Task: estimate the r²SCAN result for Ti2ScB2N2 [P-3m1, no. 164].
Answer: G-modulus 219 GPa and tensile modulus 511 GPa

Task: estimate the r2SCAN+rVV10 result for the indium selenide In3Se4 [R-3m, no. 166].
Answer: G-modulus 20 GPa and tensile modulus 51 GPa

Q: What does r²SCAN give for Zr9Mg3C2N10 [P-3m1, no. 164]?
A: The G-modulus is 178 GPa and the tensile modulus is 427 GPa.

Task: estimate the r2SCAN+rVV10 result for the lead bismuth antimonide PbBi3Sb6 [R3m, no. 160].
Answer: G-modulus 14 GPa and tensile modulus 37 GPa

Task: estimate the r2SCAN+D4 result for ZrY5N4F4 [R-3m, no. 166].
Answer: G-modulus 79 GPa and tensile modulus 194 GPa

Task: estimate the r2SCAN+U result for the magnesium iron fluoride MgFe2F6 [Pnnm, no. 58].
Answer: G-modulus 21 GPa and tensile modulus 51 GPa

Q: What does r²SCAN give for YSeS [P2_1/c, no. 14]?
A: The G-modulus is 42 GPa and the tensile modulus is 106 GPa.

Task: estimate the r2SCAN+rVV10 result for the rhodium oxide RhO2 [Pbcn, no. 60].
Answer: G-modulus 110 GPa and tensile modulus 288 GPa

Task: estimate the r2SCAN+U result for the nickel fluoride Ni2F5 [C2/c, no. 15].
Answer: G-modulus 25 GPa and tensile modulus 69 GPa

Q: What does r²SCAN give for SiTe2 [P2_1/c, no. 14]?
A: The G-modulus is 9 GPa and the tensile modulus is 23 GPa.

Q: What does r2SCAN+U give for the cobalt oxide Co2O3 [R-3c, no. 167]?
A: The G-modulus is 172 GPa and the tensile modulus is 428 GPa.

Task: estimate the PBEsol result for intermetallic Ir2ZnSn2 [Pmmn, no. 59].
Answer: G-modulus 50 GPa and tensile modulus 135 GPa

Q: What does r²SCAN give for intermetallic FeCo6Ni [Fm-3m, no. 225]?
A: The G-modulus is 95 GPa and the tensile modulus is 248 GPa.

Q: What does r2SCAN+rVV10 give for Mg3H4O [R-3m]?
A: The G-modulus is 22 GPa and the tensile modulus is 54 GPa.

Task: estimate the r²SCAN result for intermetallic KZn13 [Fm-3c, no. 226].
Answer: G-modulus 62 GPa and tensile modulus 146 GPa

Q: What does r²SCAN give for 3R-GaAgO2?
A: The G-modulus is 49 GPa and the tensile modulus is 133 GPa.

Q: What does r²SCAN give for the zirconium niobium nitride ZrNbN [P4/nmm, no. 129]?
A: The G-modulus is 74 GPa and the tensile modulus is 199 GPa.

Task: estimate the r²SCAN result for intermetallic TiNiZn2 [F-43m, no. 216].
Answer: G-modulus 54 GPa and tensile modulus 144 GPa

Q: What does r²SCAN give for CuBe7B2 [P4mm]?
A: The G-modulus is 145 GPa and the tensile modulus is 328 GPa.

Q: What does r²SCAN give for the titanium tantalum nitride Ti3TaN4 [Pm-3m, no. 221]?
A: The G-modulus is 195 GPa and the tensile modulus is 485 GPa.

Q: What does r2SCAN+rVV10 give for Si2ON2 [Cmc2_1, no. 36]?
A: The G-modulus is 101 GPa and the tensile modulus is 239 GPa.
Measurements on Si2ON2 (Cmc21) find a shear modulus of 92 GPa (ceramic, hot-pressed) and a Young's modulus of 220 GPa (ceramic, hot-pressed).

Task: estimate the r2SCAN+rVV10 result for the magnesium selenide MgSe [P6_3/mmc, no. 194].
Answer: G-modulus 44 GPa and tensile modulus 108 GPa

Q: What does r²SCAN give for Ti4Li3SbO12 [R3, no. 146]?
A: The G-modulus is 90 GPa and the tensile modulus is 227 GPa.

Task: estimate the r²SCAN result for vaterite-type ErBO3 [C2/c, no. 15].
Answer: G-modulus 110 GPa and tensile modulus 276 GPa

Task: estimate the r2SCAN+rVV10 result for HgIn2O2IBr2 [P-1].
Answer: G-modulus 12 GPa and tensile modulus 29 GPa

Q: What does r²SCAN give for the zinc arsenide ZnAs2 [Pna2_1, no. 33]?
A: The G-modulus is 36 GPa and the tensile modulus is 90 GPa.

Task: estimate the r²SCAN result for W6BaBr3Cl11 [P31c, no. 159].
Answer: G-modulus 6 GPa and tensile modulus 16 GPa

Q: What does r²SCAN give for Mg2ZnAs2 [I41/acd]?
A: The G-modulus is 30 GPa and the tensile modulus is 76 GPa.

Task: estimate the r²SCAN result for intermetallic HfTaAu [P4/nmm, no. 129].
Answer: G-modulus 67 GPa and tensile modulus 178 GPa

Q: What does r²SCAN give for KZr2Ni2BiSb2 [P3m1]?
A: The G-modulus is 33 GPa and the tensile modulus is 83 GPa.

Q: What does r2SCAN+U give for Ti2Al4Ni7BaO18 [P-1, no. 2]?
A: The G-modulus is 94 GPa and the tensile modulus is 237 GPa.

Q: What does r2SCAN+U give for the lithium copper oxide LiCuO2 [I4_1/amd, no. 141]?
A: The G-modulus is 95 GPa and the tensile modulus is 233 GPa.